Calculated properties

PBEsol run on CrAuO2 in R-3m, on the lattice of AgCrO2 finished: lowest q = 0 optical phonon frequency ν_opt (minus sign if imaginary) = 111.6 cm⁻¹
PET-OMAD-S (machine-learned potential) run on AlYN2 in R3m finished: lowest q = 0 optical phonon frequency ν_opt (minus sign if imaginary) = 143.2 cm⁻¹
PBEsol run on rhenium (Re) in P6_3/mmc, +1% uniaxial strain along [0001] finished: lowest q = 0 optical phonon frequency ν_opt (minus sign if imaginary) = 86.56 cm⁻¹
MACE-MPA-0 (machine-learned potential) run on dirhodium phosphide (Rh2P) in Fm-3m finished: lowest q = 0 optical phonon frequency ν_opt (minus sign if imaginary) = 252.8 cm⁻¹